Ru(0001) surface carrying 15.9 adsorbed fluorine atoms per nm², with no termination before adsorption, cell area 0.76 nm² by r²SCAN+rVV10 (remark: from a provisional projection) => mean fluorine–ruthenium ICOHP for added fluorine bound to 3 ruthenium atoms in a face-centered cubic hollow site -1.52 eV, ICOBI_avg(F–Ru) for fcc-hollow F adatoms each bound to 3 Ru 0.16
gas-phase ion-pair formation e⁻ + SiH(NEt2) → SiH⁻ + NEt2⁺ (rearranged) + e⁻ by r²SCAN-D4//ωB97X-D3(BJ) (remark: not checked against measurements) => thermochemical onset at 0 K 7.60 eV
gas-phase protolysis Ir(acac)(CO)2 + HN(CH3)2 → Ir(N(CH3)2)(CO)2 + Hacac, Hacac: acetylacetone (enol), acac: acetylacetonate by ωB97X-D3(BJ) => ΔS_rxn at 298 K and 1 bar 21.9 J/(mol K), zero-point vibrational energy contribution to the heat of reaction -3.2 kJ mol⁻¹
reactant complex of the gas-phase protolysis MnCp2 + N2H4 → Mn(NH2NH)Cp + CpH, sextet by PW6B95-D3(BJ)//ωB97X-D3(BJ) (remark: not checked against measurements; a ground state's spin is unsure) => ΔH(298 K) relative to separated reactants -42.1 kJ mol⁻¹
atomic H on the unpassivated (-111) facet of m-HfO2, coverage of 0.76 nm⁻² by r²SCAN+rVV10 => slab deformation energy 1.88 eV, interaction term of the adsorption energy, with adsorbate and surface in their deformed geometries -3.16 eV, change in nonlocal dispersion energy on adsorption -0.07 eV, ΔZPE_ads 0.30 eV, highest normal-mode wavenumber of the adsorbate in the harmonic approximation 3704 cm^-1
InGaZnO4 in the amorphous state, Ga atom (bonded to 6 O; 3.79 Å from the defect) at interstitial H (charge +1; as a hydroxyl; nearest metals Ga at 2.4 Å, Zn at 2.4 Å, Zn at 2.5 Å, Zn at 2.8 Å and Ga at 2.9 Å) by LAK on r²SCAN geometries (remark: such values missed their lab check; a learned potential made the glass) => ⁷¹Ga C_Q 12.0 MHz
the gas-phase reaction FeCpCl(CO)2 → FeCpCl(CO) + CO by ωB97M(2)//PBE0-D3(BJ) (remark: this method missed its lab check; far from the other functionals; a ground state's spin is unsure) => bond strength as the dissociation enthalpy at T = 298 K 224.4 kJ mol⁻¹
atomic Ca(ads) on the Ca/Si-terminated (001) plane of CrB-type CaSi, bulk-terminated surface by r2SCAN (remark: not checked against measurements; uses lower magnetic states in which it wasn't relaxed; this ideal face wouldn't be stable in equilibrium) => Vineyard pre-exponential factor of the jump rate across [100] 7.3 THz, TS imaginary frequency, magnitude, across [100] 1.1 THz